When gaseous MnOF⁺ (quartet, cation of: fluorooxomanganese) is calculated with ωB97X-D3(BJ), the d(Mn–O) is 1.640 Å, the d(Mn–F) is 1.685 Å and the θ(F–Mn–O) is 115 degrees.